Calculated properties

| compound | space group | case | theory | remark | result |
|---|---|---|---|---|---|
| (CH3)3CNH2* dissociating into CH3C(CH2)(CH3)NH2* and H* on Mo (110) precovered with 1.1 methylbenzene per square nanometre | - | A = 1.75 nm² | rev-vdW-DF2 | this method missed its lab check on clean surfaces' barriers; any barrier to entering the layer is left out | energy of the transition state relative to the gas-phase reactant -0.53 eV |
| cubic diamond (carbon) | - | oxygen substitutional adjacent to an aluminum substitutional, charge 0, spin 1/2, about Cs symmetry, nucleus: C with 4 C at 1.53 to 1.54 Å, 3.7 Å from the atom with the most spin, mean of 2 alike | hybrid DFT (HSE06) | - | principal ¹³C hyperfine value (smallest in size) 9.86 MHz; principal ¹³C hyperfine value (middle in size) 10.0 MHz; principal ¹³C hyperfine value (largest in size) 14.4 MHz; core-polarization part of the isotropic ¹³C hyperfine coupling -0.98 MHz |
| carborundum | P63mc | As substituting for Si at the 90° Si-core basal Shockley partial, 4H polytype, Burgers vector 1/3⟨1-100⟩, line along ⟨11-20⟩, glide plane (0001), core structure: glide set, with the double-period reconstruction, one defect per 12.3 Å of line | DFT (r2SCAN) | not checked against measurements | transition level above the bulk valence band (+1/0, at the core) 2.24 eV |
| aqueous-phase H3O⁺-promoted hydrolysis of the Si–O linkage in Si(OH)3-OH | - | associative attack at 1 molar etchant, with 2 more water molecules included explicitly | PBE0-D3(BJ)/SMD//B3LYP-D4 | this method missed its lab check; probably too high, as the hydronium must stay beside the bond | Gibbs energy barrier at 25 °C (largest rise from the reactants or any minimum reached first) 57.8 kJ/mol; log10 of the Eyring rate per bond in s⁻¹ (25 °C, 1 mol/L of etchant) 2.7 |
| O interstitial near the amorphous HfO2/amorphous InGaZn4O7 interface | - | host a-HfO2, depth from interface 2: 0.1 Å, bonded neighbors: 1 O at q = +2, 2 Hf and 1 In at q = -2 | HISS | one site in one model; a metastable level in HSE06; the defect moves or rebonds away from this site; its depth differs with its charge; the same calculation in HSE06 missed its lab check | transition level above valence band of amorphous InGaZn4O7 (0/-1) 3.24 eV |
| amorphous oxide of In and Ga in the atomic ratio 1:2 | - | O atom (bonded to 2 In and 2 Ga; 2.91 Å from the defect) at an O vacancy (charge 0; the missing O was bonded to 3 Ga; nearest metals Ga at 1.5 Å, Ga at 1.5 Å, Ga at 2.4 Å, Ga at 3.0 Å and Ga at 3.0 Å) | HSE06 on r2SCAN geometries | such values missed their lab check; a learned potential made the glass | quadrupole coupling C_Q of ¹⁷O 3.59 MHz |
| sinoite (disilicon dinitride oxide) | - | antisite nitrogen on the oxygen sublattice adjacent to a substitutional aluminum impurity at the silicon site, charge 0, spin 1, about C1 symmetry, nucleus: N with 3 Si at 1.70 to 1.74 Å, 2.73 Å from the atom with the most spin | hybrid DFT (HSE06) | - | principal ¹⁴N hyperfine value (smallest in size) 1.57 MHz; principal ¹⁴N hyperfine value (middle in size) 1.61 MHz; principal ¹⁴N hyperfine value (largest in size) 7.36 MHz; core-polarization part of the isotropic ¹⁴N hyperfine coupling -1.73 MHz |
| gaseous CCl3O | - | name: trichloromethoxy radical | binary-encounter-Bethe (BEB) theory on G0W0 levels//ωB97X-D3(BJ) | this method missed its lab check | peak total electron-impact ionization cross section 12.8 Å² |
| gaseous Ni(vtms)(CO)2 | - | name: dicarbonyl(vinyltrimethylsilane)nickel | binary-encounter-Bethe (BEB) theory on Hartree-Fock orbitals with an ωB97M-V threshold | not checked against measurements; its ionization threshold is unsure | electron-impact ionization rate coefficient (Maxwellian electrons, kT = 2 eV) 5.2e-16 m³/s |
| O vacancy with added N near the amorphous HfO2/amorphous InGa3Zn2O8 interface | - | within non-crystalline InGa3Zn2O8, 1.4 Å from interface no. 1 | HISS | one site in one model; a metastable level in HSE06; the glass itself may hold the carrier; includes a wider rearrangement of the stack; an unsure charge correction; the same calculation in HSE06 missed its lab check | transition level above valence band of amorphous InGa3Zn2O8 (+2/+1) 3.60 eV |
| the gas-phase dissociation SbMe2(NHtBu)⁺ → SbMe(NHtBu) + CH3⁺ | - | - | ωB97M-V//ωB97X-D3(BJ) | not checked against measurements | dissociation energy at 0 K 4.76 eV |
| inward O diffusion at Pt(111) | - | 14.8 at./nm² of adsorbed O (7 per simulation cell), surface-to-subsurface migration of the weakest-bound atom between its most stable sites, final depth up to 2.15 Å, others as surface spectators | r2SCAN+rVV10 on rescaled rev-vdW-DF2 geometries | not checked against measurements; metastable, as a structure with a displaced host atom lies over 1 eV lower; the saddle leads to a state with a displaced host atom; not the effective barrier, as the route passes a lower minimum that would trap the atom | energy of the saddle point relative to the starting site (without zero-point energy) 0.31 eV |